Computed values

layered hexagonal phase of AlN containing magnesium at 16.7% and tantalum at 8.33% of the cation sites, constrained to stay flat, ε_xx = ε_yy = -3% referred to the wurtzite phase's (0001) plane, one SQS realization, Al36Mg8Ta4N48 by PBEsol (remark: not checked against measurements) → energy relative to the wz film 526.0 meV per formula unit
In-doped layered hexagonal AlN (16.7% of cation sites, layers held flat), ε_xx = ε_yy = +3% referred to the wurtzite phase's (0001) plane, one SQS realization, Al40In8N48 by r2SCAN (remark: not checked against measurements) → energy relative to the wz film 309.0 meV per formula unit